Ge1 Ni4 P1 in Pnma
functional: r²SCAN
net spin moment: 0.0 μB/atom

Mn1 Si2 in I4/mmm
functional: r²SCAN
net spin moment: 0.0 μB/atom

Hf3 La1 N5 in Cmcm
functional: r2SCANh
net spin moment: 0.0 μB/atom

Rh3Te8 in R-3
functional: r2SCAN+rVV10
net spin moment: 0.0 μB/atom

O4 P1 Sb1 in P2_1/m
functional: vdW-DF-cx
net spin moment: 0.0 μB/atom

As2 Pd1 in Pa-3
functional: r2SCAN+rVV10
net spin moment: 0.0 μB/atom

orthorhombic GeS in Pnma
functional: optB86b-vdW
net spin moment: 0.0 μB/atom

H3 Zr2 in P4_2/mcm
functional: r²SCAN
net spin moment: 0.0 μB/atom

Fe2Co3Ge in Immm
functional: r²SCAN
net spin moment: 1.8 μB/atom

Sr3Sc2O5Br2 in I4/mmm
functional: r²SCAN
net spin moment: 0.0 μB/atom

Co4 Fe3 Ge1 in P4/mmm
functional: r²SCAN
net spin moment: 2.0 μB/atom

BaWTeO5F2 in P21/c
functional: r²SCAN
net spin moment: 0.0 μB/atom

Cs1 O8 P2 Ta1 in C2/m
functional: HSE
net spin moment: 0.0 μB/atom

Sc2Se in Pnma
functional: r²SCAN
remark: the magnetic order is undecided
net spin moment: 0.1 μB/atom

Tm2Ni12As7 in P-6
functional: r²SCAN
remark: 4f moments left out
net spin moment: 0.0 μB/atom

Cd7 Pb2 in R-3m
functional: r²SCAN
net spin moment: 0.0 μB/atom